GGA-PBEsol predicts that B at the (11-22)[1-100] symmetric tilt grain boundary in hcp Ru (1.06 solute atoms per nm²) (remark: the same calculation in r2SCAN missed its lab check) has a segregation energy at the most stable site, relative to the most stable site in bulk Ru (negative = bound) of -1.62 eV.